Calculated properties

PBEsol predicts that Co$_{5}$Ir (space group Cm, monoclinic) has a density of states within about 0.4 eV of the Fermi level of 1.119 states/eV per atom, a spin polarisation near the Fermi level of -20.59 % and a largest spin moment on one atom of 1.771 μB.